DFT results

We ran r²SCAN on the (001) surface of Y5Ag2 in C2/c and found that its electron work function is 3.23 eV.

We ran HSE06 with spin-orbit coupling on Zn2GeSiAs4 in I-4 and found that its calculated E<sub>gap</sub> is 1.35 eV.

We ran r²SCAN on C<sub>2</sub>ScW in R-3m and found that its density is 9.46 g/cm^3, its ΔE vs. competing phases is -18 meV/atom, its atomisation energy per atom is 7.28 eV per atom and its density of states at the Fermi level is 0.40 per eV per atom.

When Fe<sub>2</sub>Ru<sub>8</sub>Si<sub>3</sub>Sn<sub>2</sub>Ti<sub>5</sub> in Cm is calculated with r²SCAN+rVV10, the formation enthalpy is -0.71 eV per atom.

When Cs2RbBi2Ta3O12 in Cm is calculated with r²SCAN+rVV10, the average volume per atom is 19.8 Å^3/atom.

We ran r²SCAN+rVV10 on BeGeLi<sub>2</sub>Se<sub>4</sub> in I-4 and found that its K<sub>0</sub> is 44 GPa.

We ran r²SCAN on the (211) surface of ScZrC in F-43m and found that its γ<sub>surf</sub> is 1.85 J m-2.

When C<sub>5</sub>Hf<sub>2</sub>Ta<sub>3</sub> in C2/m is calculated with r²SCAN, the average volume per atom is 11.6 Å^3/atom.

When Ag<sub>2</sub>RbS<sub>4</sub>V in Ama2 is calculated with r²SCAN+rVV10, the calculated E<sub>gap</sub> is 1.10 eV.

When CdCu<sub>2</sub>S<sub>4</sub>Si in Pc is calculated with r²SCAN+rVV10, the formation enthalpy is -0.63 eV per atom.

When Ag<sub>2</sub>PdTi in P2/m is calculated with r²SCAN, the density is 9.37 g/cm^3, the atomisation energy per atom is 3.87 eV per atom and the density of states at the Fermi level is 0.55 per eV per atom.

When the (10-11) surface of Ba2BiTaO6 in R-3 is calculated with r²SCAN, the γ<sub>surf</sub> is 0.67 J m-2.

We ran r²SCAN+rVV10 on Ba<sub>2</sub>O<sub>6</sub>PbTi in Fm-3m and found that its average volume per atom is 14.0 Å^3/atom.

We ran HSE on Ce<sub>7</sub>O<sub>24</sub>Pa<sub>2</sub>Pt<sub>2</sub>Y<sub>2</sub> in Cm and found that its calculated E<sub>gap</sub> is 2.24 eV.

We ran r²SCAN+rVV10 on SbSeS5 in P1 and found that its net spin moment is 0.00 μB/atom.

We ran DD-r²SCANH with spin-orbit coupling on Ca4SnSe4S in C2/m and found that its DD-r2SCANH minimum direct gap minus fundamental gap is 0.28 eV.